Calculated properties

Within r2SCAN meta-GGA, a complex of a hydrogen interstitial defect and tin substituting for indium in zinc-blende indium phosphide (in the q = 0 charge state) is found to have a Bader atomic charge at a single P site (distance to defect centre: 0.8 Å) of -0.13 e, a mean Bader charge on 3 In atoms at 2.7 Å from the defect centre of 0.81 e, a mean Bader charge on 5 P atoms at 4.2 Å from the defect centre of -0.84 e, a mean Bader charge on 3 P atoms at 4.3 Å from the defect centre of -0.81 e, a mean Bader charge on 4 In atoms at 4.9 Å from the defect centre of 0.83 e and a mean Bader charge on 3 In atoms at 6.5 Å from the defect centre of 0.81 e.